Calculated properties

According to DFT (LDA), Mg/O co-substituted wurtzite GaN (2.08% of cation sites Mg, 2.08% of anion sites O) (stress-free, one Ga₄₇MgN₄₇O SQS, homogeneous ferroelectric reversal along the path through the layered-hexagonal nonpolar reference) (remark: the same calculation in r2SCAN+rVV10 missed its lab check; real films switch at far lower fields) has an intrinsic Ec from the steepest slope of the path (forward) of 40.6 MV/cm and an intrinsic Ec from the steepest slope of the path (backward) of 40.5 MV/cm.